Crystal; Symmetry; Case; Theory; Modulus of elasticity in shear [GPa]; Young modulus [GPa]
Al3VO6; P-1; -; r²SCAN+U; 133; 338
Si4As2Te3; P-3; -; r²SCAN+rVV10; 12; 29
RbSrBi; P-62m; -; r²SCAN+rVV10; 12.5; 31.2
SrLuCuSe3; Cmcm; -; r²SCAN+rVV10; 26; 67
B2 YRh; Pm-3m; -; GGA-PBE; 35; 95
Os3Sb2As4; P21/c; -; r²SCAN; 116; 282
Ti3Re3Si2B; P-62m; no spin; r²SCAN; 142; 356
Ir2Zn2In; I4/mmm; -; r²SCAN; 80; 210
Mg2TaPt3; P4/mmm; -; r²SCAN; 77.4; 200
VO(OH); Pmn21; -; r²SCAN+rVV10; 92; 231
ScGaCl2F4; P1; spin-restricted; r²SCAN+U; 18.3; 48.9
NiZnGe; F-43m; -; r²SCAN; 37; 101
samarium nitride; Fm-3m; -; r²SCAN+rVV10; 116; 281
ordered Zr0.5Ti0.5Zn; Fm-3m; -; r²SCAN; 54; 140
GdRu2Si2; I4/mmm; -; r²SCAN; 87; 219
Na3BiS3; R3c; -; GGA-PBE; 10.9; 28
HoNb2Ru4Ge2; P4/mmm; -; GGA-PBE; 63; 168
CrThO4(IO3)2; P2_12_12_1; -; r²SCAN+rVV10; 26; 66
Co3Ni2Be4B; P4/mmm; -; r²SCAN; 140; 349
LuIr2; P6_3/mmc; -; GGA-PBE; 87; 229
MgTaO3(OH); Pm; -; r²SCAN; 87; 214
fresnoite-type K2V3O8; -; -; r²SCAN+U; 19; 50
TaNi2; Fd-3m; -; r²SCAN; 122.7; 315
iridium trifluoride; R-3c; spin-restricted; r²SCAN; 30; 78